Compound  Symmetry  Case  Theory  Remark  Result
MnFe2Ge  -  (110) film, about 8 Å thick  AM05  -  net spin moment 1.6 μB per atom
rock-salt SrO  Fm-3m  Ca substituting for Sr, 1 in 16  DFT-PBEsol  -  substitution energy -0.3 eV
ordered InSe0.5S0.5  Pmn21, No. 31  free-standing 2D crystal, 1-layer  HISS  -  calculated smallest direct gap 2.909 eV
Zr3GaN  Cmcm  H substituting for N, 1 in 6  DFT (r2SCAN)  -  lattice parameter a 3.445 Å; b-axis length 11.33 Å; lattice constant c 8.816 Å; mean dopant–neighbour distance over the 6 closest atoms 2.368 Å; relative change in mean atomic volume 0.300 %
Bi1 Mn1 S2  C2/m, No. 12  -  PBEsol+DMFT  -  long-time d-shell moment in the paramagnet (maximum over sites) 2.581 μB; largest instantaneous d-electron local moment 2.948 μB
Sc6IrAg5  Immm  Mg substituting for Ag (site 1 of 3), 1 in 10  hybrid DFT (HSE06)  -  D(E) averaged from about 0.4 eV below to about 0.4 eV above E_F 0.574 states/eV per atom
B4 Os1 Pu1  Cmmm, No. 65  -  PET-OMat-S (machine-learned potential)  not the ground state  mean atomic volume 10 Å3/atom
Hf5 Te6 Ti1  P-62m, No. 189  -  r2SCAN-L  doubtful: it includes the strain energy of another functional's geometry  formation energy -0.7 eV/atom
Co3 Si2  P-6m2, No. 187  V(Co)^0 (next to 5 Co and 6 Si), calculated in a cell of 30 atoms  DFT (r2SCAN)  doubtful: the cells may differ in a second way, such as a distortion that only some of them made, so their differences needn't come from the stated change  average nearest-neighbor outward relaxation at the defect site -0.006 Å; maximum host-atom displacement Δr_max 0.314 Å
LaIrCoO6  P312  (11-20) surface, 5.0 Å film  DFT (r2SCAN)  -  surface energy σ 1.0 J/m²
Ga1 Rh4 Sc3  R-3m, No. 166  Si(Ga), 1-in-4 replacement  r2SCAN+rVV10  -  D(E) averaged from about 0.4 eV below to about 0.4 eV above E_F 0.377 states/eV per atom
Cs4Cl3Br  I4/mmm  (100) surface, 7.0 Å film  HLE17  -  calculated smallest direct gap 5.589 eV
ordered Fe3Al1.5In0.5Si3  P1, No. 1  -  DFT (r2SCAN)  doubtful  electron effective mass 1.26 m_0
Ni1 Pt1 Ta4  P4/mcc, No. 124  (101) face, 5.9 Å thick layer  BEEF-vdW  -  WF 4.5 eV
NiPt3Ag5  Imm2  -  hybrid DFT (HSE06)  -  D(E) averaged from about 0.4 eV below to about 0.4 eV above E_F 0.447 states/eV per atom
Ag2 S2 Sr1  I41/amd, No. 141  -  hybrid DFT (HSE06)  -  calculated maximum bandgap in the neighbourhood of the Fermi energy 3.031 eV; calculated highest occupied to lowest unoccupied eigenvalue gap 3.031 eV